Relaxed structures from a DFT study of these cases:
- a regular Ge-Ge bond with added H near the interface of GeO2 on Ge(001)
- a regular Ge-Ge bond near the interface of GeO2 on Ge(001)

They can include metastable forms and reference structures, such as a clean host or a free molecule. Learned potentials proposed many of the starting structures, and made any amorphous part.

A periodic cell (Ge124H7O63, net moment 1 μB), relaxed in r2SCAN:
194
Lattice="11.3532 0 0 0 11.3532 0 0.4811 -0.3806 28.5721" pbc="T T T"
H 4.397 9.288 0.042
O 5.012 4.855 0.073
O 5.812 0.581 0.533
O 8.592 8.229 0.747
O 3.172 2.828 0.793
H 11.171 5.448 1.009
Ge 7.215 1.371 1.306
Ge 2.055 7.448 1.256
Ge 9.784 9.474 1.254
Ge 1.991 1.653 1.442
Ge 4.291 4.037 1.475
Ge 10.206 4.383 1.527
Ge 3.889 9.181 1.463
Ge 7.465 7.122 1.632
Ge 0.211 8.405 2.618
Ge 8.623 11.185 2.61
Ge 0.196 2.758 2.74
Ge 2.958 5.639 2.716
Ge 3.079 11.185 2.696
Ge 5.919 2.796 2.806
Ge 5.752 8.361 2.839
Ge 8.754 5.61 3.009
Ge 4.509 1.262 4.143
Ge 10.084 1.261 4.059
Ge 1.539 9.878 4.12
Ge 7.211 9.863 4.144
Ge 1.571 4.204 4.171
Ge 4.411 6.906 4.249
Ge 10.235 7.059 4.239
Ge 7.273 4.171 4.289
Ge 3.036 2.727 5.51
Ge 8.695 8.462 5.546
Ge 8.72 2.688 5.572
Ge 2.974 8.42 5.552
Ge 0.127 11.252 5.559
Ge 5.877 11.258 5.634
Ge 5.825 5.543 5.685
Ge 0.215 5.589 5.656
Ge 1.585 1.329 6.936
Ge 7.302 1.31 7.037
Ge 4.409 4.1 7.042
Ge 10.116 4.139 6.999
Ge 1.619 7.005 7.048
Ge 7.285 7.025 6.978
Ge 4.416 9.822 6.984
Ge 10.083 9.847 7.02
Ge 2.992 -0.095 8.366
Ge 0.193 2.725 8.401
Ge 5.858 2.71 8.44
Ge 8.678 5.579 8.379
Ge 0.155 8.406 8.424
Ge 5.854 8.416 8.406
Ge 8.693 -0.102 8.468
Ge 3.02 5.561 8.453
Ge 4.407 1.292 9.824
Ge 10.14 1.32 9.85
Ge 7.275 4.175 9.811
Ge 4.463 6.986 9.843
Ge 10.075 6.975 9.834
Ge 1.599 9.834 9.8
Ge 1.586 4.131 9.854
Ge 7.251 9.824 9.862
Ge 0.202 -0.131 11.241
Ge 8.713 2.782 11.213
Ge 11.487 5.542 11.237
Ge 3.029 8.431 11.217
Ge 5.797 -0.122 11.255
Ge 3.022 2.714 11.268
Ge 5.861 5.554 11.261
Ge 8.668 8.394 11.276
Ge 7.238 1.378 12.551
Ge 1.582 6.991 12.564
Ge 1.623 1.257 12.678
Ge 4.436 4.148 12.691
Ge 10.1 4.144 12.723
Ge 7.239 6.968 12.706
Ge 4.399 9.822 12.726
Ge 10.134 9.815 12.659
Ge 8.657 -0.031 13.907
Ge 2.95 5.596 14.007
Ge 5.879 2.716 14.087
Ge 11.554 2.656 14.067
Ge 8.681 5.595 14.141
Ge 5.787 8.367 14.129
Ge 11.581 8.364 14.059
Ge 3.001 -0.12 14.204
Ge 7.326 9.859 15.309
Ge 10.112 1.211 15.444
Ge 1.616 4.118 15.421
Ge 7.261 4.149 15.547
Ge 4.225 7.011 15.548
Ge 10.186 6.969 15.529
Ge 4.535 1.262 15.566
Ge 1.54 9.783 15.618
Ge 9.193 8.952 16.569
Ge 8.972 2.897 16.797
Ge 3.327 3.014 16.803
Ge 11.371 5.275 16.844
Ge 5.577 5.433 16.787
Ge 10.976 10.724 16.81
Ge 6.011 -0.208 16.863
Ge 2.908 8.433 17.202
O 10.114 4.123 17.336
O 4.441 4.24 17.484
H 6.879 0.655 17.78
O 6.292 6.488 18.023
O 8.367 8.743 18.138
O 2.514 2.326 18.218
H 0.655 5.672 18.154
Ge 4.657 9.744 18.328
O 8.546 2.181 18.395
O 1.994 7.568 18.531
H 9.767 0.955 19.241
O 3.847 11.051 19.203
O 10.583 7.384 19.388
O 10.671 0.688 19.483
O 6.672 3.959 19.455
Ge 6.22 7.189 19.622
O 5.492 8.776 19.569
Ge 9.068 8.247 19.655
Ge 8.164 3.101 19.844
Ge 0.843 8.009 19.78
O 0.769 9.757 19.773
Ge 2.457 2.834 19.881
O 0.991 3.752 20.083
O 3.747 3.937 20.244
O 9.496 4.129 20.298
O 7.82 7.256 20.351
Ge 10.812 10.654 20.54
Ge 5.371 4.402 20.582
O 9.365 9.665 20.627
O 5.319 6.137 20.699
Ge 3.79 0.22 20.858
O 2.5 1.411 20.911
O 7.87 1.923 21.099
O 5.339 0.921 21.249
Ge 10.98 3.791 21.169
O 1.239 7.432 21.387
O 3.491 10.172 21.839
O 10.802 2.319 22.038
Ge 6.408 2.019 22.073
O 5.862 3.684 22.101
O 11.235 10.919 22.19
O 11.137 5.089 22.294
O 5.707 8.365 22.525
Ge 0.486 6.603 22.742
Ge 11.312 1.049 23.095
Ge 4.457 9.48 23.112
O 10.47 7.441 23.496
O 1.59 1.062 23.704
O 6.821 1.649 23.703
O 3.57 2.971 23.744
O 7.736 6.4 23.694
Ge 6.163 7.182 23.764
O 1.769 6.261 23.886
O 4.732 6.142 23.983
O 5.094 10.824 24.024
H 4.064 3.717 24.107
O 3.291 8.636 24.101
O 10.165 1.083 24.392
Ge 3.241 6.95 24.545
O 8.042 10.544 24.505
Ge 6.588 0.161 24.569
Ge 9.28 6.702 24.575
Ge 2.256 2.332 24.688
O 0.972 3.514 24.838
O 6.12 8.291 25.133
O 10.043 5.237 25.156
Ge 9.46 -0.172 25.385
O 10.577 9.834 25.467
Ge 11.27 4.297 25.979
O 8.807 7.681 25.968
O 6.409 0.688 26.232
O 2.883 1.624 26.16
O 3.16 6.708 26.277
O 1.757 10.224 26.43
Ge 7.164 8.033 26.498
H 9.108 0.407 26.728
O 10.432 3.009 26.827
O 0.529 7.724 26.814
Ge 11.595 9.439 26.816
Ge 2.703 0.166 27.091
O 0.931 5.094 27.177
O 6.451 6.624 27.232
Ge 1.789 6.628 27.395
O 4.237 10.741 27.43
O 6.996 9.492 27.452
Ge 5.971 10.944 27.507
O 8.137 4.361 27.635
Ge 9.382 3.256 28.217
O 10.836 9.884 28.34
Ge 6.966 5.426 28.412
O 1.81 0.583 28.536
O 8.625 1.687 28.538

A periodic cell (Ge124H7O63, net moment 1 μB), relaxed in r2SCAN:
194
Lattice="11.3532 0 0 0 11.3532 0 0.4811 -0.3806 28.5721" pbc="T T T"
H 4.388 9.297 0.041
O 5.006 4.865 0.072
O 5.815 0.574 0.525
O 8.592 8.235 0.741
O 3.167 2.836 0.793
H 11.162 5.458 1.008
Ge 9.784 9.481 1.247
Ge 7.211 1.37 1.301
Ge 2.053 7.456 1.256
Ge 1.988 1.66 1.443
Ge 4.287 4.045 1.472
Ge 10.199 4.392 1.527
Ge 3.884 9.19 1.462
Ge 7.462 7.128 1.622
Ge 0.207 8.413 2.615
Ge 8.62 11.19 2.606
Ge 0.19 2.767 2.735
Ge 2.954 5.648 2.714
Ge 3.074 11.194 2.698
Ge 5.915 2.801 2.799
Ge 5.748 8.368 2.831
Ge 8.747 5.62 3.006
Ge 4.503 1.273 4.141
Ge 10.075 1.272 4.051
Ge 1.53 9.89 4.118
Ge 7.204 9.871 4.138
Ge 1.564 4.214 4.165
Ge 4.405 6.917 4.244
Ge 10.227 7.071 4.236
Ge 7.264 4.18 4.282
Ge 3.027 2.74 5.505
Ge 2.966 8.43 5.545
Ge 8.685 8.473 5.541
Ge 8.712 2.698 5.564
Ge 0.116 11.267 5.555
Ge 5.87 11.267 5.628
Ge 0.207 5.599 5.65
Ge 5.816 5.554 5.678
Ge 1.57 1.347 6.93
Ge 7.292 1.322 7.029
Ge 4.398 4.115 7.036
Ge 10.104 4.152 6.991
Ge 1.609 7.018 7.042
Ge 7.272 7.038 6.972
Ge 4.404 9.835 6.977
Ge 10.07 9.863 7.013
Ge 2.975 -0.081 8.353
Ge 0.181 2.746 8.4
Ge 5.847 2.723 8.428
Ge 3.009 5.576 8.449
Ge 8.666 5.592 8.369
Ge 0.142 8.422 8.412
Ge 5.839 8.429 8.401
Ge 8.679 -0.088 8.464
Ge 4.386 1.309 9.804
Ge 10.128 1.336 9.842
Ge 7.26 4.19 9.799
Ge 4.447 7.003 9.842
Ge 10.061 6.994 9.819
Ge 1.584 9.85 9.79
Ge 1.571 4.157 9.856
Ge 7.232 9.838 9.858
Ge 0.188 -0.116 11.232
Ge 5.761 -0.108 11.237
Ge 8.7 2.8 11.2
Ge 11.474 5.582 11.237
Ge 3.008 8.45 11.214
Ge 3.01 2.73 11.257
Ge 5.848 5.567 11.253
Ge 8.652 8.403 11.265
Ge 7.2 1.396 12.513
Ge 1.558 7.035 12.586
Ge 10.116 9.828 12.644
Ge 1.615 1.269 12.667
Ge 4.416 4.169 12.682
Ge 10.086 4.174 12.7
Ge 7.225 6.981 12.697
Ge 4.367 9.843 12.725
Ge 8.604 -0.029 13.851
Ge 11.551 2.691 14.026
Ge 2.931 5.615 14.005
Ge 5.858 2.727 14.069
Ge 8.672 5.611 14.134
Ge 5.762 8.381 14.11
Ge 11.563 8.414 14.095
Ge 2.971 -0.104 14.222
Ge 10.046 1.26 15.326
Ge 7.299 9.866 15.287
Ge 1.605 4.131 15.417
Ge 7.234 4.165 15.523
Ge 4.208 7.039 15.538
Ge 10.17 6.982 15.535
Ge 4.525 1.277 15.561
Ge 1.528 9.815 15.702
Ge 9.136 8.942 16.567
Ge 10.843 10.77 16.705
Ge 8.949 2.91 16.753
Ge 3.325 3.03 16.798
Ge 11.362 5.285 16.843
Ge 5.57 5.459 16.763
Ge 6 -0.201 16.851
Ge 2.912 8.422 17.237
O 10.096 4.127 17.29
O 4.441 4.263 17.465
H 6.879 0.659 17.76
O 6.343 6.487 17.986
O 2.517 2.34 18.213
H 0.64 5.632 18.167
O 8.382 8.845 18.176
Ge 4.679 9.735 18.334
O 10.695 0.096 18.414
H 9.991 0.779 18.432
O 8.658 2.118 18.351
O 2.024 7.489 18.516
O 3.908 11.066 19.204
O 10.605 7.385 19.272
O 6.788 3.9 19.42
Ge 6.279 7.18 19.594
O 5.522 8.756 19.557
Ge 9.125 8.273 19.659
Ge 8.264 3.011 19.823
Ge 0.86 7.955 19.765
O 0.879 9.69 19.793
Ge 2.533 2.831 19.887
O 1.096 3.787 20.132
O 3.877 3.869 20.208
O 9.599 4.03 20.291
O 7.878 7.244 20.311
Ge 5.491 4.365 20.544
Ge 10.928 10.681 20.547
O 5.399 6.098 20.655
O 9.517 9.582 20.716
Ge 3.839 0.209 20.867
O 2.554 1.405 20.91
O 7.937 1.853 21.085
Ge 11.066 3.708 21.198
O 5.389 0.902 21.265
O 1.216 7.264 21.338
O 3.536 10.15 21.828
O 10.969 2.128 21.882
Ge 6.481 1.993 22.064
O 5.972 3.669 22.074
O 11.416 10.755 22.271
O 11.162 4.949 22.394
O 5.72 8.325 22.518
Ge 0.483 6.515 22.741
Ge 11.433 0.935 23.078
Ge 4.488 9.458 23.11
O 10.466 7.37 23.471
O 1.694 1.064 23.724
O 6.869 1.639 23.703
O 7.735 6.354 23.707
O 3.621 3.023 23.792
Ge 6.17 7.15 23.766
O 1.773 6.245 23.899
O 4.734 6.119 23.995
O 5.131 10.805 24.016
O 3.312 8.623 24.096
H 4.087 3.786 24.155
O 10.244 1.069 24.339
Ge 3.245 6.94 24.545
O 8.08 10.541 24.493
Ge 6.621 0.148 24.562
Ge 9.283 6.666 24.576
Ge 2.305 2.353 24.712
O 0.995 3.506 24.857
O 6.137 8.28 25.119
O 10.04 5.214 25.191
Ge 9.505 -0.156 25.348
O 10.588 9.826 25.466
Ge 11.286 4.284 25.992
O 8.819 7.669 25.958
O 6.432 0.676 26.225
O 2.913 1.647 26.195
O 3.166 6.71 26.281
O 1.763 10.24 26.422
Ge 7.178 8.027 26.487
H 9.15 0.454 26.677
O 10.448 2.995 26.843
O 0.54 7.731 26.825
Ge 11.607 9.446 26.816
Ge 2.719 0.171 27.092
O 0.939 5.095 27.19
O 6.46 6.617 27.218
Ge 1.796 6.629 27.398
O 7.003 9.481 27.448
O 4.249 10.733 27.416
Ge 5.984 10.935 27.497
O 8.131 4.346 27.636
Ge 9.383 3.25 28.219
O 10.842 9.893 28.338
Ge 6.968 5.424 28.404
O 1.821 0.568 28.542
O 8.633 1.68 28.539

A periodic cell (Ge124H7O63, net moment 1 μB), relaxed in r2SCAN:
194
Lattice="11.3532 0 0 0 11.3532 0 0.4811 -0.3806 28.5721" pbc="T T T"
H 4.405 9.291 0.037
O 5.011 4.879 0.068
O 5.819 0.577 0.523
O 8.597 8.244 0.738
O 3.174 2.846 0.784
H 11.168 5.465 1.01
Ge 9.789 9.489 1.249
Ge 7.21 1.374 1.308
Ge 2.054 7.468 1.253
Ge 1.994 1.671 1.434
Ge 4.291 4.056 1.467
Ge 10.206 4.403 1.538
Ge 3.892 9.197 1.457
Ge 7.468 7.139 1.624
Ge 0.212 8.423 2.617
Ge 8.625 11.197 2.609
Ge 0.199 2.774 2.736
Ge 2.958 5.657 2.709
Ge 3.081 11.204 2.689
Ge 5.917 2.812 2.799
Ge 5.755 8.378 2.832
Ge 8.753 5.634 3.011
Ge 4.508 1.281 4.139
Ge 10.084 1.279 4.051
Ge 1.54 9.899 4.113
Ge 7.212 9.878 4.143
Ge 1.573 4.222 4.166
Ge 4.411 6.924 4.24
Ge 10.235 7.081 4.24
Ge 7.271 4.188 4.28
Ge 3.037 2.748 5.506
Ge 2.975 8.44 5.542
Ge 8.696 8.483 5.547
Ge 5.877 -0.075 5.628
Ge 8.72 2.707 5.562
Ge 0.128 11.274 5.551
Ge 0.217 5.608 5.651
Ge 5.823 5.561 5.675
Ge 1.582 1.351 6.928
Ge 7.302 1.333 7.028
Ge 4.409 4.122 7.035
Ge 10.113 4.159 6.989
Ge 1.621 7.027 7.04
Ge 7.28 7.043 6.97
Ge 4.414 9.841 6.975
Ge 10.086 9.873 7.014
Ge 2.988 -0.075 8.354
Ge 0.192 2.749 8.392
Ge 5.86 2.734 8.43
Ge 3.022 5.586 8.445
Ge 8.674 5.598 8.368
Ge 0.157 8.431 8.414
Ge 5.85 8.435 8.397
Ge 8.694 -0.076 8.46
Ge 4.403 1.314 9.803
Ge 10.139 1.348 9.844
Ge 1.583 4.158 9.841
Ge 7.273 4.198 9.808
Ge 4.461 7.009 9.841
Ge 10.069 7.003 9.813
Ge 7.251 9.846 9.845
Ge 1.601 9.856 9.796
Ge 0.198 -0.109 11.232
Ge 5.792 -0.102 11.228
Ge 3.022 2.737 11.247
Ge 8.715 2.81 11.211
Ge 11.481 5.577 11.213
Ge 3.031 8.455 11.22
Ge 5.862 5.579 11.26
Ge 8.662 8.415 11.261
Ge 7.228 1.391 12.524
Ge 1.565 7.018 12.555
Ge 10.124 9.835 12.645
Ge 1.625 1.281 12.657
Ge 4.431 4.168 12.676
Ge 10.1 4.196 12.707
Ge 7.241 6.999 12.706
Ge 4.416 9.849 12.718
Ge 8.626 -0.026 13.885
Ge 11.556 2.699 14.023
Ge 2.93 5.607 13.985
Ge 5.881 2.733 14.064
Ge 8.688 5.643 14.149
Ge 5.798 8.399 14.141
Ge 11.569 8.385 14.055
Ge 3.013 -0.093 14.178
Ge 10.058 1.292 15.351
Ge 1.605 4.134 15.413
Ge 7.344 9.875 15.356
Ge 4.54 1.283 15.548
Ge 7.26 4.171 15.517
Ge 4.206 7.024 15.514
Ge 10.184 7.021 15.57
Ge 1.564 9.795 15.58
Ge 5.56 5.441 16.733
Ge 9.224 9.021 16.66
Ge 10.998 10.844 16.664
Ge 8.964 2.934 16.785
Ge 3.328 3.026 16.786
Ge 11.374 5.297 16.848
Ge 6.003 -0.176 16.877
Ge 2.905 8.435 17.191
O 10.098 4.164 17.332
O 4.433 4.262 17.469
H 6.856 0.69 17.802
O 6.29 6.527 17.935
O 11.386 0.268 18.23
O 2.558 2.29 18.197
H 0.693 5.651 18.152
O 8.53 2.183 18.337
O 8.466 8.917 18.274
Ge 4.661 9.734 18.317
O 1.974 7.603 18.519
H 0.757 -0.218 18.656
O 3.786 10.987 19.21
O 10.588 7.32 19.328
O 6.686 3.939 19.432
O 5.52 8.764 19.542
Ge 6.2 7.153 19.564
Ge 9.08 8.151 19.722
Ge 8.168 3.041 19.815
Ge 0.823 7.954 19.804
Ge 2.452 2.791 19.86
O 0.974 3.695 20.041
O 0.719 9.69 19.98
O 3.743 3.878 20.245
O 9.498 4.054 20.331
O 7.807 7.103 20.264
Ge 5.369 4.374 20.538
O 5.254 6.11 20.603
Ge 10.681 10.55 20.78
Ge 3.767 0.184 20.859
O 2.462 1.36 20.881
O 9.404 9.322 20.966
O 7.84 1.876 21.073
O 5.303 0.921 21.227
Ge 10.989 3.679 21.166
O 1.242 7.225 21.342
O 3.495 10.137 21.848
O 10.878 2.105 21.88
Ge 6.385 2.012 22.049
O 5.865 3.685 22.07
O 11.199 4.897 22.376
O 11.204 10.764 22.447
O 5.707 8.315 22.513
Ge 0.499 6.466 22.739
Ge 4.473 9.444 23.111
Ge 11.337 0.997 23.15
O 10.484 7.332 23.46
O 1.628 1.076 23.712
O 6.786 1.659 23.686
O 3.588 2.997 23.749
O 7.74 6.357 23.698
Ge 6.173 7.151 23.768
O 1.787 6.208 23.899
O 4.746 6.111 24.006
O 5.117 10.794 24.01
H 4.083 3.746 24.104
O 3.306 8.603 24.103
O 10.199 1.167 24.451
O 8.075 10.594 24.484
Ge 6.594 0.168 24.554
Ge 9.288 6.658 24.57
Ge 3.25 6.919 24.551
Ge 2.288 2.346 24.701
O 0.992 3.508 24.873
O 6.151 8.289 25.112
O 10.03 5.199 25.189
Ge 9.469 -0.121 25.398
O 10.577 9.877 25.474
O 8.833 7.68 25.941
Ge 11.279 4.284 26.006
O 6.408 0.688 26.22
O 2.93 1.63 26.162
O 3.164 6.698 26.287
O 1.767 10.241 26.418
Ge 7.193 8.036 26.48
H 9.094 0.432 26.747
O 0.538 7.744 26.795
Ge 11.604 9.46 26.808
O 10.454 2.998 26.866
Ge 2.723 0.171 27.087
O 0.923 5.111 27.198
O 6.476 6.627 27.212
Ge 1.786 6.644 27.396
O 7.018 9.496 27.433
O 4.248 10.73 27.424
Ge 5.983 10.94 27.496
O 8.139 4.356 27.642
Ge 9.385 3.26 28.237
O 10.853 9.897 28.341
Ge 6.975 5.436 28.406
O 1.823 0.591 28.528
O 8.631 1.691 28.55

A periodic cell (Ge124H7O63, charge -1), relaxed in r2SCAN:
194
Lattice="11.3532 0 0 0 11.3532 0 0.4811 -0.3806 28.5721" pbc="T T T"
H 4.368 9.282 0.036
O 4.985 4.861 0.083
O 5.808 0.548 0.554
O 3.159 2.824 0.795
O 8.572 8.224 0.752
H 11.149 5.429 0.973
Ge 9.759 9.476 1.25
Ge 7.21 1.36 1.308
Ge 2.031 7.431 1.252
Ge 1.977 1.648 1.442
Ge 4.276 4.033 1.485
Ge 10.19 4.368 1.515
Ge 3.866 9.169 1.459
Ge 7.447 7.116 1.636
Ge 0.196 8.407 2.614
Ge 8.615 11.183 2.626
Ge 0.185 2.756 2.745
Ge 2.943 5.634 2.729
Ge 3.065 11.177 2.696
Ge 5.913 2.793 2.807
Ge 5.734 8.358 2.84
Ge 8.745 5.603 3.004
Ge 4.498 1.258 4.147
Ge 10.077 1.262 4.073
Ge 1.527 9.876 4.128
Ge 1.557 4.199 4.184
Ge 10.222 7.057 4.238
Ge 7.196 9.857 4.154
Ge 7.266 4.169 4.295
Ge 4.4 6.907 4.26
Ge 3.026 2.723 5.522
Ge 8.712 2.689 5.587
Ge 2.965 8.421 5.567
Ge 8.684 8.456 5.555
Ge 0.125 11.257 5.575
Ge 5.865 11.258 5.646
Ge 5.82 5.545 5.697
Ge 0.203 5.591 5.666
Ge 1.584 1.329 6.965
Ge 10.11 4.141 7.018
Ge 7.281 7.024 7.003
Ge 4.409 9.823 7.005
Ge 10.073 9.847 7.025
Ge 7.292 1.31 7.051
Ge 4.402 4.099 7.051
Ge 1.61 7.004 7.062
Ge 2.997 -0.091 8.403
Ge 0.192 2.735 8.429
Ge 8.678 5.578 8.409
Ge 0.15 8.416 8.435
Ge 5.853 8.424 8.432
Ge 8.687 -0.104 8.48
Ge 5.848 2.711 8.457
Ge 3.013 5.558 8.467
Ge 7.268 4.165 9.835
Ge 1.591 9.835 9.827
Ge 4.413 1.3 9.867
Ge 10.14 1.312 9.864
Ge 1.587 4.14 9.892
Ge 4.455 6.985 9.855
Ge 10.079 6.991 9.854
Ge 7.247 9.84 9.897
Ge 8.707 2.759 11.229
Ge 3.028 8.43 11.237
Ge 0.201 -0.125 11.275
Ge 5.816 -0.098 11.316
Ge 3.012 2.708 11.312
Ge 5.85 5.552 11.275
Ge 11.506 5.586 11.27
Ge 8.679 8.414 11.3
Ge 7.281 1.371 12.65
Ge 1.597 7.029 12.638
Ge 1.618 1.248 12.737
Ge 4.439 4.147 12.723
Ge 10.106 4.146 12.687
Ge 7.229 6.985 12.7
Ge 4.376 9.839 12.747
Ge 10.145 9.82 12.71
Ge 8.73 -0.028 14.029
Ge 5.885 2.736 14.144
Ge 11.508 2.666 14.067
Ge 2.969 5.6 14.057
Ge 8.664 5.571 14.084
Ge 5.775 8.382 14.127
Ge 0.285 8.451 14.146
Ge 2.953 -0.185 14.283
Ge 7.292 9.857 15.341
Ge 1.614 4.094 15.423
Ge 10.193 6.93 15.408
Ge 4.524 1.237 15.572
Ge 10.222 1.196 15.57
Ge 7.272 4.202 15.583
Ge 4.249 7.042 15.584
Ge 1.417 9.908 15.881
Ge 9.021 8.699 16.544
Ge 8.974 2.902 16.765
Ge 3.356 3.014 16.808
Ge 11.347 5.272 16.79
Ge 5.601 5.496 16.871
Ge 5.976 11.127 16.915
H 10.071 9.738 16.984
Ge 0.728 0.675 17.243
Ge 2.894 8.384 17.244
O 10.12 4.119 17.342
O 4.492 4.228 17.436
H 6.872 0.628 17.813
H 0.624 5.72 18.081
O 8.278 8.144 18.065
O 8.435 2.239 18.338
O 6.007 6.454 18.303
O 2.718 2.407 18.352
Ge 4.623 9.72 18.399
O 2.129 7.313 18.548
O 11.129 0.536 18.821
O 3.818 11.072 19.241
O 10.638 7.244 19.489
O 0.988 9.538 19.511
O 6.729 4.029 19.582
Ge 9.143 8.176 19.578
Ge 0.946 7.814 19.748
O 5.512 8.854 19.689
Ge 8.221 3.111 19.823
Ge 6.271 7.283 19.814
Ge 2.62 3.036 19.963
O 9.512 9.816 20.043
Ge 11.069 10.64 20.018
O 1.122 3.931 20.084
O 9.565 4.161 20.217
O 3.836 4.225 20.311
O 7.884 7.436 20.53
Ge 5.489 4.503 20.743
Ge 3.857 0.302 20.873
O 2.685 1.609 20.994
O 5.573 6.218 21.049
O 7.974 1.988 21.142
Ge 11.045 3.836 21.082
O 5.472 0.855 21.255
O 1.292 7.361 21.412
O 11.427 10.919 21.695
O 10.941 2.259 21.751
O 3.457 10.302 21.894
Ge 6.5 1.995 22.084
O 5.854 3.618 22.208
O 11.133 5.03 22.332
O 5.668 8.469 22.546
Ge 0.464 6.567 22.743
Ge 11.325 0.922 22.771
Ge 4.395 9.546 23.145
O 10.423 7.418 23.448
O 1.477 0.939 23.655
O 6.886 1.58 23.714
O 3.438 2.9 23.681
O 7.676 6.408 23.66
Ge 6.1 7.198 23.704
O 10.011 0.822 23.891
O 4.661 6.17 23.934
O 1.699 6.264 23.952
H 3.955 3.604 24.089
O 3.209 8.656 24.069
O 5.021 10.841 24.138
Ge 9.224 6.698 24.533
Ge 3.193 6.976 24.54
Ge 6.563 0.129 24.605
Ge 2.125 2.238 24.612
O 7.963 10.427 24.563
O 0.85 3.429 24.771
O 9.983 5.238 25.14
O 6.039 8.248 25.127
Ge 9.472 -0.206 25.192
O 10.598 9.824 25.417
Ge 11.222 4.282 25.929
O 8.762 7.69 25.922
O 2.765 1.563 26.095
O 6.425 0.689 26.264
O 3.129 6.765 26.28
H 9.238 0.588 26.452
Ge 7.117 8.021 26.466
O 1.751 10.14 26.496
O 10.384 3.001 26.795
O 11.803 7.693 26.849
Ge 11.546 9.415 26.815
Ge 2.661 0.141 27.091
O 0.934 5.062 27.095
O 6.442 6.603 27.22
Ge 1.749 6.612 27.379
O 6.942 9.464 27.446
O 4.216 10.776 27.447
Ge 5.956 10.938 27.521
O 8.103 4.333 27.647
Ge 9.36 3.231 28.208
O 10.755 9.889 28.312
Ge 6.947 5.42 28.415
O 1.779 0.598 28.531
O 8.616 1.655 28.522
